Simulation summary

r2SCAN+rVV10 predicts that a slab model of the orthorhombic Pbcn ZrO<sub>2</sub> (101) surface (free-standing, 7 cation layers) (bare slab, Miller indices for a 5.0 × 5.6 × 5.2 Å cell) (remark: not checked against measurements; the Pbcn crystal isn't quite a minimum) has a mean bond length in cation layer 7 (counted from the face with the higher vacuum level) of 2.094 Å. r2SCAN+rVV10 gives a free-standing (101) film of 8 cation layers cut from polar orthorhombic (Pca21) Hf0.5Zr0.5O2 (polar axis c, Hf and Zr in alternate planes, 1×2 cell, with 1 × (OH⁻ added on the positive face and H⁺ added on the negative face) per 74 Å² cell) (remark: not checked against measurements) a mean bond length in cation layer 7 (counted from the polarization's positive face) of 2.129 Å and a mean bond length in cation layer 8 (counted from the polarization's positive face) of 2.076 Å. r2SCAN+rVV10 predicts that an isolated slab with 8 metal-atom layers built from bulk ferroelectric Pca21 HfO<sub>2</sub> in the (101) orientation ([001] polar axis, chlorine replacing oxygen 2 for 1, 1 O replaced per 36 Å² on each face, face polarity from the unrelaxed cut) (remark: not checked against measurements; the film left that phase as it relaxed, and what it became depends on the search) has a mean bond length in cation layer 7 (counted from the polarization's positive face) of 2.122 Å and a mean bond length in cation layer 8 (counted from the polarization's positive face) of 2.155 Å. r2SCAN+rVV10 predicts that a free-standing wurtzite (P6_3mc) GaN(0001) slab with 10 cation layers (before adsorption) (remark: not checked against measurements; the relaxation didn't fully converge) has a mean bond length in cation layer 7 (counted from the polarization's positive face) of 1.945 Å, a mean bond length in cation layer 8 (counted from the polarization's positive face) of 1.944 Å, a mean bond length in cation layer 9 (counted from the polarization's positive face) of 1.934 Å and a mean bond length in cation layer 10 (counted from the polarization's positive face) of 1.896 Å. r2SCAN+rVV10 gives an unsupported ultrathin film of alpha-phase Al<sub>2</sub>O<sub>3</sub> (corundum, R-3c) consisting of 8 cation layers parallel to (0001) (HF adsorbed on both surfaces at 2 per 20 Å² each, indexed to lattice parameters 4.8, 4.8 and 13.0 Å) (remark: not checked against measurements; sensitive to the arrangement of H) a mean bond length in cation layer 7 (counted from the face with the higher vacuum level) of 1.901 Å and a mean bond length in cation layer 8 (counted from the face with the higher vacuum level) of 1.827 Å. r2SCAN+rVV10 predicts that the 10-cation-layer free-standing (110) slab of NaCl-type MgO (Fm-3m) (2×2 periodicity, 2 × (oxygen exchanged for NH) on each of the two faces per 50 Å² cell) (remark: not checked against measurements; sensitive to the arrangement of H) has a mean bond length in cation layer 7 (counted from the face with the higher vacuum level) of 2.093 Å, a mean bond length in cation layer 8 (counted from the face with the higher vacuum level) of 2.093 Å, a mean bond length in cation layer 9 (counted from the face with the higher vacuum level) of 2.097 Å and a mean bond length in cation layer 10 (counted from the face with the higher vacuum level) of 2.044 Å.